First-principles data

Formula, Space group, Case, Method, Remark, Result
gas-phase ligand exchange MoH2Cp2 + Al(CH3)3 → MoH(CH3)Cp2 + AlH(CH3)2, -, -, ωB97X-D3(BJ), -, "ΔS‡ (298 K, 1 bar, singlet path, vs. separated reactants) -191.6 J/(mol K); ZPVE term in the enthalpy barrier for the singlet channel with respect to infinitely separated reactants 5.3 kJ mol⁻¹"
clean (110) surface of tungsten, -, "full inhibitor layer of aniline (bound by aniline → C6H6N* + ½ H2), 1.48 nm² supercell, coverage of 2.0 molecules/nm²", RPBE//r2SCAN+rVV10, r2SCAN+rVV10 missed its lab check on layers' densities and losses; the full layer's count is a toss-up, mean reaction energy per molecule -0.58 eV; adsorption reaction energy of the weakest-bound molecule in the layer (negative = exothermic) -0.32 eV
gas-phase ligand exchange MoO2(acac)2 + Si2H6 → MoH(O)2(acac) + CH3C(O)CHC(CH3)OSiH2SiH3, -, acac: acetylacetonate, PW6B95-D3(BJ)//ωB97X-D3(BJ), "not checked against measurements; part of the path wasn't followed, so the barrier may be higher", "enthalpy of activation at 298 K (singlet pathway, from separated reactants) 120.1 kJ mol⁻¹"
CO-covered Co/Si-terminated CoSi(100), -, surface cell area 1.17 nm², rev-vdW-DF2, not checked against measurements, "average E_ads at 11.9 adsorbates/nm², negative for exothermic adsorption -1.06 eV"
rutile TiO2 with 2 Er for Ti and 1 O vacancy in 16 formula units, -, "lowest arrangement found, stress-free, space group P1, the ideal rutile cell's axes a ≤ b", r2SCAN+rVV10, not checked against measurements; the rutile cell can't hold a distortion that may lower it, "lattice parameter a 4.628 Å; lattice parameter b 4.650 Å; c 3.038 Å; cell volume divided by the number of formula units 32.65 Å³; maximum absolute deviation of the lattice angles α, β, γ from 90° 2.7 degrees"
α-Al2O3, R-3c, "iridium substitutional on aluminum, overall spin moment 0 μB when the defect charge is 0, 1 μB when it is -1", HSE, -, "generalized coordinate change ΔQ, charge states 0/-1 1.84 amu^½ Å; largest shift in atomic position between the relaxed 0 and -1 charge states 0.24 Å"
the gas-phase dissociation WOF4 → WF4 + O, -, -, CCSD(T)//ωB97X-D3(BJ), not checked against measurements, bond dissociation energy (BDE) at 0 K 7.13 eV
amorphous Ga-Zn-O with Ga:Zn = 1:2, -, "O atom (bonded to 1 Ga and 3 Zn; 3.01 Å from the defect) at an O vacancy (charge 0; the missing O was bonded to 2 Ga and 1 Zn; nearest metals Ga at 1.6 Å, Ga at 1.6 Å, Zn at 2.9 Å, Zn at 3.4 Å and Zn at 3.4 Å)", r²SCAN, not checked against measurements; a learned potential made the glass; includes a lasting rearrangement of the glass; with the core hole its sign may differ, "O 1s binding energy shift without final-state effects, relative to the O average in the defect-free film 0.54 eV; ΔE_B(O 1s, initial state) with respect to the same site in the defect-free cell -0.37 eV"
Pb, Fm-3m, "type A step (close-packed edge, {100}-type riser) between (111) terraces, vicinal model: unreconstructed (223), single-height steps, terrace width = 14.1 Å", LDA on rescaled PBEsol geometries, the same calculation in r2SCAN+rVV10 missed its lab check; not converged with the slab's thickness or the k-mesh, step formation energy E_step per unit cell along the step 145 meV; step energy per unit length 41.9 meV/Å
H3PO4-promoted Si–N hydrolysis of the silicon nitride model cluster Si(NH2)F2-N(SiH3)2 in water, -, "explicit solvation by 3 further H2O, 1 mol dm⁻³ etchant, by an associative mechanism", ωB97M-V/C-PCM//B3LYP-D4, this method missed its lab check, "ΔG of the reactant complex vs. separated reactants (25 °C) 54.9 kJ mol⁻¹; Gibbs energy change from the separated reactants to the first intermediate (adduct) at 25 °C 12.7 kJ mol⁻¹; Gibbs free energy change from the separated reactants to the second intermediate, an adduct, at 25 °C -10.4 kJ mol⁻¹; ΔG(isolated reactants → TS3) at 25 °C with the Si-O bond forming in TS3 9.6 kJ mol⁻¹; ΔG(separated reactants → adduct IM3) at 25 °C -17.9 kJ mol⁻¹; G_TS4 − ΣG(isolated reactants) at 25 °C (cleavage of the Si–O bond and transfer of H) -0.6 kJ mol⁻¹"
La-doped HfO2/SiO2 on Si(001), -, mean line of the regular Si atoms inside the amorphous SiO2 on the channel's upper face in a stack, HSE06 ΔSCF, one small model of the interface; includes this model's interface dipole, "XPS binding energy of Si 2p with respect to the silicon valence band edge, calibrated to a single experimental line 102.93 eV"
gas-phase dissociation MeSO3H⁻ (in loosely held pieces) → CH3SO2 + OH⁻, -, parent molecule: methanesulfonic acid, ωB97M-V//ωB97X-D3(BJ), not checked against measurements, D(0 K) 2.16 eV
iridium silicide IrSi, Pnma, vacancy on the silicon sublattice, r²SCAN, "not checked against measurements; the perfect crystal would probably distort at 0 K; a lower path may exist; the crystal distorts easily, so it may depend on the cell", ΔV_m along a 3.1 Å³; magnitude of the imaginary frequency at the saddle point for migration along a 2.3 THz
the aqueous cleavage of the Si-O bond of Si(CH3)3-OSiH3 (a cluster model of a low-k organosilicate) by water (helped by ethylenediamine), -, "3 further explicit waters, etchant at 1 mol/L, associative path", ωB97M-V/SMD//B3LYP-D4, this method missed its lab check; the change with temperature is unreliable, "overall free-energy barrier ΔG‡ (80 °C, largest climb from the reactants or any earlier minimum) 97.6 kJ mol⁻¹; log10 of the pseudo-first-order Eyring rate constant per bond in s⁻¹ at 80 °C and 1 mol/L etchant -1.6"
CH3NCH(ads) on RhAl(110) with Al/Rh termination, -, -, rev-vdW-DF2, -, smallest bond length between C of the adsorbate and Rh of the surface 2.03 Å; smallest bond length between N of the adsorbate and Al of the surface 1.96 Å; smallest bond length between N of the adsorbate and Rh of the surface 2.31 Å; C–H bond distance in the adsorbate 1.10 Å; maximum C-N bond length within the adsorbate 1.47 Å
"a-InGaZnO4 (low density, 4.75 g/cc)", -, "Zn atom (bonded to 4 O; to 5 O without the defect; 2.50 Å from the defect) at an O vacancy (charge 0; the missing O was bonded to 1 In, 2 Ga and 1 Zn; nearest metals Ga at 1.6 Å, In at 2.1 Å, Ga at 2.2 Å, Zn at 2.5 Å and Ga at 2.9 Å)", r²SCAN, not checked against measurements; a learned potential made the glass; with the core hole its sign may differ, "Zn 1s binding energy shift without final-state effects, relative to the Zn average in the defect-free film 0.52 eV; ΔE_B(Zn 1s, initial state) with respect to the same site in the defect-free cell 0.23 eV"
SiO2 on the polar faces of GaN, -, Ga atom (bonded to 1 H at 1.54 Å and 3 O at 1.87 to 1.92 Å; bonded to the added H; 2.2 Å into the amorphous SiO2 from the interface at the N face (000-1) of GaN) at interstitial H (charge -1; 3.7 Å into the amorphous SiO2 from the interface at the N face (000-1) of GaN) in a stack, r2SCAN ΔSCF on HSE06 geometries, atoms' shifts narrowly missed their lab check; one small model of the interface; not converged with the cell's size, Ga 2p core-level shift relative to the same atom in the defect-free structure -1.11 eV
"orthorhombic Pca2_1 ZrO2 doped with Ge on 3.12% of the cation sites, with uncompensated vacancies on 3.12% of the O sites", -, "stress-free, Zr31GeO62 SQS supercell, one configuration", HSE, not checked against measurements, lattice parameter a 5.277 Å; lattice constant b 5.053 Å; lattice parameter c 5.095 Å
interstitial hydrogen in amorphous indium gallium oxide (In:Ga = 1:1), -, "simulation cell of 180 atoms, sample ID 7, Fermi level at the conduction band bottom, energies vs. ½H2", HISS, a learned potential made the glass; not checked against measurements, "formation energy of the energetically most favourable site, charge +1 -1.06 eV; E_form at the most stable site (q = -1, hydride only for q = -1) 0.62 eV"
yttrium palladium silicide YPd2Si2, I4/mmm, r2SCAN-relaxed structure, r2SCAN with spin–orbit coupling + Boltzmann transport with a constant mean free path, the same calculation in r2SCAN missed its lab check, apparent charge-carrier density from the modulus of the mean Hall constant at 295 K 12.0 ×10²² cm⁻³; Hall mobility at 295 K divided by the mean free path in nm 0.458 cm2/V·s
decomposition of adsorbed SiCl2N(C(CH3)(NCH(CH3)2))(CH(CH3)2) to adsorbed SiClN(C(CH3)(NCH(CH3)2))(CH(CH3)2) and an adsorbed chlorine atom on the Ni termination of δ-Ni2Si(100) (indexed with b < a < c), -, -, rev-vdW-DF2, "this method missed its lab check; the barrier may be too low, as DFT didn't follow the whole path", E_a from the adsorbed reactant 0.22 eV
amorphous HfO2 surface with an OH density of 6.7 nm⁻², -, "reaction OH* + imidazole → N2C3H3* + H2O, 1.19 nm² supercell", HSE06-D3(BJ)//r2SCAN+rVV10, not checked against measurements; one patch of a glass that a learned potential made, "adsorbed-product state energy with respect to the isolated reactants -0.97 eV; reaction energy between isolated reactants and isolated products, surface annealed 0.52 eV"
COOH(ads) → CO2(ads) + H(ads) on Al3Sc(111) with mixed Al/Sc termination, -, -, harmonic transition-state theory on optB88-vdW//rev-vdW-DF2, the same calculation in rev-vdW-DF2 missed its lab check on barriers, "decadic logarithm of the forward rate coefficient in s⁻¹ at 200 °C 7.2; decadic logarithm of the forward rate coefficient in s⁻¹ at 300 °C 8.3; decadic logarithm of the forward rate coefficient in s⁻¹ at 400 °C 9.1; log₁₀(k_−1/s⁻¹), reverse step, per site with θ = 1 for each reacting adsorbate, T = 300 °C -0.7"
monoclinic HfO2(010) between W(110) electrodes with 5.6 more O per nm², -, Hf atom (bonded to 6 O at 1.99 to 2.11 Å; 2.9 Å into the monoclinic HfO2(010) from the electrode's outer plane) in a stack, LAK ΔSCF on r2SCAN geometries, "atoms' shifts narrowly missed their lab check; one small model of the interface; a final state screened by an electron from the metal, up to 1 eV under the poorly screened one; the oxide's binding energies are probably too high", "Hf 4f binding energy relative to gas-phase HfF4 (solid referenced to the Fermi level, gas to the vacuum level) -8.29 eV"